Computed values

compound, space group, method, density of states within about 0.2 eV of the Fermi energy [states/eV per atom]
Ge3Pb3C2, "R3m, rhombohedral", DFT-LDA, 0.219